Task: estimate the SevenNet-l3i5 (machine-learned potential) result for YAg2P2 (space group I4/mmm).
Answer: min. optical phonon freq. at Γ (imag. as negative) -44.25 1/cm

Task: estimate the PET-MAD-S 1.6 (machine-learned potential) result for Ga<sub>3</sub>PAs<sub>2</sub> (space group P3m1).
Answer: min. optical phonon freq. at Γ (imag. as negative) 58.75 1/cm

Q: What does PET-OMAD-S (machine-learned potential) give for tantalum(III) nitride (TaN) (space group P6<sub>3</sub>/mmc) (at the lattice parameters of ZrN)?
A: The min. optical phonon freq. at Γ (imag. as negative) is 64.80 1/cm.

Task: estimate the PET-OMAD-S (machine-learned potential) result for cubic strontium titanium oxide (space group Pm-3m) (uniaxial strain ε = +1% along [001]).
Answer: min. optical phonon freq. at Γ (imag. as negative) -130.2 1/cm